First-principles data

Pt5 Rh5 V2 (C2/m)
functional: DFT-r2SCAN
vanadium electric field gradient (Vzz): 0.91 ×10²¹ V/m²
EFG asymmetry parameter η at the V site: 0.19
V NQCC (absolute value): 1.15 MHz
highest nuclear quadrupole resonance frequency of vanadium: 0.246 MHz

Al5 Sc4 Zr1 (P4/mmm)
functional: DFT-r2SCAN
theoretical bandgap energy: 0.0 eV